Computed values

compound  symmetry  method  Im ε_inter at ħω = 3 eV  Im ε_inter at ħω = 5 eV
Er3Ir3Ga8  Immm  r²SCAN  18  9.6
CaMg6Zn6  P6/mmm  r²SCAN  8.4  2.0